{"formula": "bond-breaking step NH3* → NH2* + hydrogen adatom on molybdenum (110) with a preadsorbed CO density of 12.5 nm⁻²", "case": "slab area 1.12 × 10⁻¹⁴ cm² per cell", "xc": "harmonic transition-state theory on rev-vdW-DF2", "remark": "this method missed its lab check on clean surfaces' barriers; any barrier to entering the layer is left out", "log10 of the reactive sticking probability at 300 °C, assuming no blocking by the layer": -4.3}
{"formula": "reaction Rh(cod)(Cp)* → Rh(cyclo[CCHCHCHCH])(cod)* + H* on Rh(111) precovered with 5.1 O per nm²", "case": "1.57 nm² cell, cod: 1,5-cyclooctadiene", "xc": "harmonic transition-state theory on r²SCAN+rVV10//rev-vdW-DF2", "remark": "the same calculation in rev-vdW-DF2 missed its lab check on clean surfaces' barriers; the barrier may be too high, as the path starts above the reactants' lowest state; any barrier to entering the layer is left out; the slab's lower magnetic state isn't used; may be too fast, as any rise to the separated fragments isn't counted", "log10 of the reactive sticking probability at 300 °C, assuming no blocking by the layer": 0.0}
{"formula": "reaction Ir(EtCp)(cod)* → Ir(cyclo[CCH2CH2CHCHCH2CH2CH])(EtCp)* + H* on Ir(111) precovered with 5.0 O per nm²", "case": "1.61 nm² cell, cod: 1,5-cyclooctadiene", "xc": "harmonic transition-state theory on rev-vdW-DF2", "remark": "this method missed its lab check on clean surfaces' barriers; the barrier may be too high, as the path starts above the reactants' lowest state; any barrier to entering the layer is left out; may be too fast, as any rise to the separated fragments isn't counted", "log10 of the reactive sticking probability at 300 °C, assuming no blocking by the layer": -0.1}
{"formula": "loss of one O atom from adsorbed RuO2 to the Ru(0001) surface, leaving RuO* and O*, at an oxygen precoverage of 3.9 atoms per nm²", "case": "slab area 1.02 × 10⁻¹⁴ cm² per cell", "xc": "harmonic transition-state theory on r²SCAN+rVV10//rev-vdW-DF2", "remark": "the same calculation in rev-vdW-DF2 missed its lab check on clean surfaces' barriers; the layer rearranges into a higher form than its reference, and a lower one may exist; any barrier to entering the layer is left out", "log10 of the reactive sticking probability at 300 °C, assuming no blocking by the layer": 0.0}
{"formula": "the reaction Cu(acac)2* → Cu(CH3C(O)CHC(CH2)O)(acac)* + H* on Al-terminated θ-CuAl2(001) precovered with 1.1 acac per nm²", "case": "1.83 nm² cell, acac: acetylacetonate", "xc": "harmonic transition-state theory on optB88-vdW//rev-vdW-DF2", "remark": "the same calculation in rev-vdW-DF2 missed its lab check on clean surfaces' barriers; may be too fast, as any rise to the separated fragments isn't counted", "log10 of the reactive sticking probability at 300 °C, assuming no blocking by the layer": 0.0}